Simulation summary

## amorphous SiO2 surface with an OH density of 4.1 nm⁻², reaction MoF6 → MoF5* + F* at a full inhibitor layer of bis(dimethylamino)dimethylsilane (bound by SiMe2(NMe2)2 + H* → SiC4H12N* + C2H7N; 2.1 per nm²), A = 1.45 nm², P = 10 Pa
transition-state theory on r2SCAN+rVV10 results
remark: not checked against measurements; one patch of a glass that a learned potential made; the slab has a lower form; with estimated vibrations
log10 of the prefactor of the reaction from the adsorbed state in s⁻¹ (400 °C): 10.9
log10 of the rate constant of the reaction from the adsorbed state in s⁻¹ (400 °C): -1.2

## B-Ta2O5 (space group C2/c), platinum on the tantalum site
DFT (r2SCAN) results
Bader charge of the Pt atom (defect charge +3): 2.16 e
Bader charge of the Pt atom (defect charge +2): 2.13 e
Bader charge of the Pt atom (defect charge +1): 2.05 e
Bader charge of the Pt atom (defect charge 0): 1.90 e
Bader charge of the Pt atom (defect charge -1): 1.79 e
Bader charge of the Pt atom (defect charge -2): 1.50 e

## isolated neutral Ne–Hf diatomic system, lowest state identified, atoms colliding head-on, vs. initial relative kinetic energy
scalar-relativistic ωB97M-V results
remark: not checked against measurements; lacks spin-orbit coupling, which matters here
distance of closest approach (at 1 eV): 2.090 Å
distance of closest approach (at 3 eV): 1.769 Å
distance of closest approach (at 10 eV): 1.469 Å
distance of closest approach (at 30 eV): 1.216 Å
distance of closest approach (at 100 eV): 0.938 Å
distance of closest approach (at 300 eV): 0.714 Å

## one V atom on a suspended graphene membrane with two adjacent carbon atoms missing
r2SCAN+rVV10 results
remark: not checked against measurements; leaving the opening costs more
barrier to pass through the sheet from where it lands: 0.85 eV

## low-density a-InGaZnO4 model with ρ = 4.75 g·cm⁻³, Ga atom (bonded to 4 O; 3.27 Å from the defect) at an O vacancy (charge 0; the missing O was bonded to 1 In and 2 Ga; nearest metals In at 1.6 Å, Ga at 1.6 Å, Ga at 2.5 Å, Ga at 3.3 Å and Ga at 3.6 Å)
DFT (r2SCAN) results
remark: such values missed their lab check; a learned potential made the glass; includes a lasting rearrangement of the glass
quadrupole coupling C_Q of ⁷¹Ga: 9.9 MHz
field-gradient asymmetry η: 0.46

## Zr(NMe2)4 adsorbed on bare Ge(100), with buckled dimers (p(2×2)), undissociated, 0.78 molecules/nm²
HSE06-D3//r2SCAN+rVV10 results
remark: the same calculation in r2SCAN+rVV10 missed its lab check
adsorption energy (negative if bound): -3.06 eV

## star-C4 adsorbed on Al/Ir-terminated IrAl(110), star-C4: three bare carbon atoms around a fourth
optB88-vdW//rev-vdW-DF2 results
remark: the same calculation in rev-vdW-DF2 missed its lab check
formation energy (against CH4(g) and H2(g)): 9.34 eV

## surface reaction CH2CHCH2_ads → CH2CHCH_ads + H_ads on CoAl(110), Al/Co termination
rev-vdW-DF2 results
remark: this method missed its lab check
activation barrier from the adsorbed reactant: 0.55 eV

## YAG (Al5Y3O12), zirconium on the aluminum site, substitutional site 16a, coordination number 6 with O ligands, mean bond length at the site 1.92 Å
hybrid DFT (HSE06) results
remark: a lower state may be missing; a charge may not be stable; this method missed its lab check on levels
emission width at 300 K (hole capture at charge 0): 0.71 eV

## clean C54 TiSi2(001) surface, surface Si atom (bonded to Si and 4 Ti, and to Ta of the adsorbate; 0.1 Å below the adsorbate-free surface's top heavy atom; one of 2 alike) beside intact adsorbed TaCl5, surface concentration Γ = 0.64 nm⁻²
PBEsol ΔSCF on r2SCAN+rVV10 geometries results
remark: its lab check passed, but had no case like this; the thin slab distorts; the surface is metastable, as it has a lower form; at best metastable, as a reacted form is lower
core-level Si 2p3/2 binding energy (from the Fermi level, calibrated to one measured line): 99.17 eV
core-level Si 2p3/2 binding-energy shift (relative to the substrate's own line): 0.02 eV

## 2×1-reconstructed Si(100) slab with both atoms of every dimer singly Cl-terminated, surface Si atom (bonded to Cl and 2 Si, and to O of the adsorbate; 1.9 Å below the adsorbate-free surface's top heavy atom) beside reacted butanal (inserted into a surface Si-Si bond), surface concentration Γ = 0.85 nm⁻²
r2SCAN on r2SCAN+rVV10 geometries results
remark: other products may be lower
Bader charge of Si (ground state): 1.49 e
Bader charge of Si (with the core hole, counting its charge): 0.64 e

## polar orthorhombic (Pca21) ZrO2 with Ce on 12.5% of the cation sites, zero pressure, single Zr28Ce4O64 SQS realization, uniform (no nucleation or domain walls) switching via Pbcm with through-plane O displacement past the cations
DFT (PBEsol) results
remark: the same calculation in r2SCAN+rVV10 missed its lab check; real films switch at far lower fields
intrinsic coercive field from the path's steepest slope (forward): 13.4 MV/cm
intrinsic coercive field from the path's steepest slope (backward): 13.3 MV/cm

## amorphous In-Ga-O with In:Ga = 1:2, Ga atom (bonded to 4 O; to 5 O without the defect; 3.25 Å from the defect) at an O vacancy holding one H (charge +1; as H on metal; the missing O was bonded to 2 In and 2 Ga; nearest metals Ga at 1.8 Å, Ga at 2.2 Å, In at 2.3 Å, In at 2.7 Å and Ga at 3.5 Å)
DFT (r2SCAN) results
remark: not checked against measurements; a learned potential made the glass; includes a lasting rearrangement of the glass; without the cell's charged background, about 0.2 eV higher per unit of positive charge; with the core hole its sign may differ
initial-state Ga 1s binding-energy shift (relative to its element's mean in the defect-free film): 0.08 eV
initial-state Ga 1s binding-energy shift (relative to the same atom without the defect): 0.55 eV

## surface reaction TaHBr4* + H* → TaBr4* + H2* on the Al-terminated Al3Ta(110) surface
r2SCAN+rVV10//rev-vdW-DF2 results
remark: the same calculation in rev-vdW-DF2 missed its lab check
activation barrier from the separately adsorbed reactants: 1.29 eV

## the Ru vacancy on hcp Ru(11-21), in a larger cell of 140 sites, ideal cut
RPBE results
remark: the same calculation in r2SCAN missed its lab check on pure metals' adatoms; this ideal face wouldn't be stable in equilibrium
migration barrier (along [1-10]): 1.16 eV
migration barrier (across [1-10]): 1.16 eV

## Ga on Se's site in free-standing monolayer GaSe
rev-vdW-DF2 results
remark: such values missed their lab check
transition level above valence band (0/-1): 1.14 eV
transition level below conduction band (0/-1): 0.73 eV
transition level relative to the vacuum level (0/-1): -4.88 eV

## zinc-blende BP (space group F-43m), As on B's site, neutral, 1e20 defects/cm³
HSE06 (partly with r2SCAN force constants) + T-matrix and Boltzmann transport results
remark: the same calculation in r2SCAN missed its lab check; rough, as its electronic state depends on the k-points; the force constants are rough
mean phonon-defect scattering rate (1.5 THz): 0.45 ns⁻¹
mean phonon-defect scattering rate (2 THz): 2.0 ns⁻¹
mean phonon-defect scattering rate (3 THz): 80 ns⁻¹
mean phonon-defect scattering rate (4 THz): 240 ns⁻¹
mean phonon-defect scattering rate (6 THz): 77 ns⁻¹
mean phonon-defect scattering rate (8 THz): 120 ns⁻¹

## pristine α-Al2O3(0001), ordered monolayer of the amine C8H19N (R-NH2 → RNH2*, R = octyl), Γ = 3.41 molecules nm⁻², 2/cell
optB88-vdW on rev-vdW-DF2 geometries results
remark: this kind of calculation missed its lab check; such changes were mostly too negative
change in work function on coating (the step in the vacuum level, with no band bending): -2.43 eV

## fluorine-on-oxygen substitutional defect in amorphous indium-gallium-zinc oxide (In:Ga:Zn molar ratio of 2:1:3), first shell of the O site before the defect is introduced: Zn at 1.89 Å, In at 2.05 and 2.12 Å
DFT (r2SCAN) results
remark: a learned potential made the glass; not checked against measurements; one site in one model
reaction energy of filling the O vacancy (negative if favourable) (from ½F2, charge 0 when empty and +1 when filled, Fermi level at the conduction band minimum): -5.21 eV
reaction energy of filling the O vacancy (negative if favourable) (from ½F2, charge +2 when empty and +1 when filled, Fermi level at the conduction band minimum): -4.54 eV

## cubic Y2O3 (space group Ia-3), Pt on Y's site, on the 24d site with 6 O neighbours at a mean 2.28 Å
hybrid DFT (HSE06) results
remark: spin-orbit coupling matters here, and is left out; less sure for a partly filled d or f shell; a charge may not be stable; the host's gap may be too narrow
transition level above valence band (+1/0): 2.53 eV
transition level below conduction band (+1/0): 3.12 eV
transition level above valence band (0/-1): 2.53 eV
transition level below conduction band (0/-1): 3.12 eV

## gaseous HfBr⁺, singlet, cation of: hafnium monobromide
r2SCAN-D4//ωB97X-D3(BJ) results
electronic energy of the triplet relative to the singlet: 0.08 eV

## zinc blende AlN with Mg on 25% of the cation sites and Mo on 8.33% of the cation sites, stress-free, one quasi-random Al32Mg12Mo4N48 cell
r2SCAN+rVV10 results
remark: not checked against measurements
energy relative to the wurtzite phase: 8.3 meV per formula unit

## cubic InCd3 (space group Pm-3m)
RPBE + Boltzmann transport results
remark: the same calculation in r2SCAN missed its lab check; the lattice has imaginary phonons at 295 K in one or more functionals
phonon-limited resistivity at 295 K: 14.2 μΩ cm
phonon-limited resistivity at 373 K: 18.0 μΩ cm
phonon-limited resistivity at 673 K: 32.6 μΩ cm

## cubic RuSi (space group Pm-3m), free-standing 0.73 nm thick (100) film, 5 atomic layers thick, Si-terminated top and bottom, current in the [011] direction at 300 K
DFT (r2SCAN) results
remark: not checked against measurements; magnetic here, unlike the bulk, perhaps spuriously
ballistic conductance per width (Fermi level shifted by -0.2 eV): 5.26 G₀/nm
ballistic conductance per width (Fermi level shifted by -0.1 eV): 5.54 G₀/nm
ballistic conductance per width (Fermi level shifted by +0.1 eV): 5.64 G₀/nm
ballistic conductance per width (Fermi level shifted by +0.2 eV): 5.94 G₀/nm

## elementary step CH2C* → CHC* + H* on Si-terminated MoSi2(10-11) (hexagonal phase)
rev-vdW-DF2 results
C-H distance in the transition state (breaking bond): 1.59 Å
magnitude of the transition state's imaginary frequency (rigid slab): 1177 cm-1
net Bader charge on the adsorbate in the transition state: -2.45 e
zero-point correction to the forward barrier: -0.18 eV

## a-InGaZnO (In:Ga:Zn = 3:2:1), O atom (neighbours Ga at 1.83 Å (which has 4 O), Ga at 1.88 Å (4 O), Ga at 1.92 Å (5 O); 2.4 Å from the defect) at an O vacancy (charge 0; the missing O was bonded to 2 In and 2 Ga; nearest metals In at 1.9 Å, Ga at 2.2 Å, In at 2.3 Å, Ga at 2.4 Å and In at 2.9 Å)
LAK ΔSCF on r2SCAN geometries results
remark: not checked against measurements; a learned potential made the glass
core-level O 1s binding-energy shift (relative to its element's mean in the defect-free film): 0.80 eV

## aqueous cleavage of the Si-O bond of Si(CH=CH2)(OH)2-OSiH3 (a cluster model of a low-k film or a silane's monolayer) by OH⁻, 3 additional explicit H₂O, etchant at 1 mol L⁻¹, associative reaction path
r2SCAN-D4/SMD//B3LYP-D4 results
remark: this method missed its lab check
Gibbs energy of the reactant complex relative to the separated reactants (25 °C): -16.9 kJ/mol
Gibbs energy of the first transition state relative to the separated reactants (Si-O forms, 25 °C): 39.6 kJ/mol
Gibbs energy of the intermediate relative to the separated reactants (adduct, 25 °C): 18.7 kJ/mol
Gibbs energy of the second transition state relative to the separated reactants (Si-O breaks, 25 °C): 30.2 kJ/mol
Gibbs energy of the product complex relative to the separated reactants (25 °C): -19.4 kJ/mol

## amorphous In-Zn-O with In:Zn = 1:1, H atom (neighbours Zn at 1.82 Å (which has 4 O), Zn at 1.82 Å (4 O); nearest O at 2.35 and 2.65 Å) at interstitial H (charge 0; as H on metal; nearest metals Zn at 1.8 Å, Zn at 1.8 Å, Zn at 2.9 Å, Zn at 3.1 Å and In at 3.6 Å)
HSE06 on r2SCAN geometries results
remark: a learned potential made the glass; this form is never the stable one in HSE06
isotropic ¹H hyperfine coupling: 844 MHz
principal ¹H hyperfine value (smallest in size): 842 MHz
principal ¹H hyperfine value (middle in size): 844 MHz
principal ¹H hyperfine value (largest in size): 846 MHz

## BH2 adsorbed on W(110)
rev-vdW-DF2 results
net Bader charge on the adsorbate: -0.72 e
work function change on adsorption (one adsorbate per 1.14 nm²): -0.12 eV
highest harmonic wavenumber of the adsorbate: 2273 cm-1

## clean Mo(110) surface, MoO2Cl2 adsorbed on a full inhibitor layer of trimethoxy(propyl)silane (bound by Si(nPr)(OMe)3 → SiC5H13O2* + CH2O* + ½ H2; 2.0 per nm²), less one molecule per cell,, in-plane cell area 1.54 nm²
transition-state theory on r2SCAN+rVV10 results
remark: not checked against measurements; with estimated vibrations
Arrhenius activation energy of molecular desorption (400 °C): 5.29 eV
log10 of the prefactor of molecular desorption in s⁻¹ (400 °C): 18.2
log10 of the rate constant of molecular desorption in s⁻¹ (250 °C): -32.9
log10 of the rate constant of molecular desorption in s⁻¹ (400 °C): -21.5
log10 of the rate constant of molecular desorption in s⁻¹ (550 °C): -14.3

## rutile-type TiO2 with 1 Ga on the Ti sublattice and 1 Cl on the O sublattice per 8-formula-unit cell, stress-free monoclinic cell (Cm), most stable ordering examined, axes of the rutile prototype with a ≤ b, constant-strain values for one domain at 0 K
r2SCAN+rVV10 with PBEsol's Born charges and ε∞ results
remark: this method missed its lab check; the cell is polar, so this may be a frozen ferroelectric's response; undoped rutile TiO2 comes out much too soft
mean static permittivity: 74.5
static permittivity along a: 71.1
static permittivity along b: 71.1
static permittivity along c: 81.3

## gas-phase bond fission of MoCl2(CO) yielding MoCl(CO) + Cl
B2GP-PLYP-D3(BJ)//ωB97X-D3(BJ) results
remark: not checked against measurements; a ground state's spin is unsure
bond dissociation energy at 0 K: 3.55 eV